DFT results

clean (010) face of orthorhombic NiSi (Pnma, shortest axis b), surface Ni atom (bonded to 4 Si, and to Ga of the adsorbate; 0.1 Å below the adsorbate-free surface's top heavy atom) beside reacted GaMe3 (split into CH3Ga (on Ni and Si) and 2 × CH3 (on Si)), surface coverage 0.89 nm⁻²
functional: PBEsol ΔSCF on r2SCAN+rVV10 geometries
remark: its lab check passed, but had no case like this; the thin slab distorts; the surface is metastable, as it has a lower form; its calibration, in a metal, may not carry over; other products may be lower
binding energy Eb of the nickel 2p3/2 level with respect to the Fermi energy after calibration to one experimental line: 853.12 eV

bare NiAl(110), surface Ni atom (bonded to 6 Al and 4 Ni, and to Ga of the adsorbate; 0.2 Å below the adsorbate-free surface's top heavy atom) beside intact adsorbed GaEt3, coverage 1.08 per nm²
functional: RPBE ΔSCF on r2SCAN+rVV10 geometries
remark: its lab check passed, but had no case like this; at best metastable, as a reacted form is lower
binding energy Eb of the nickel 2p3/2 level with respect to the Fermi energy after calibration to one experimental line: 852.85 eV
Ni 2p3/2 binding energy shift relative to the substrate peak: -0.02 eV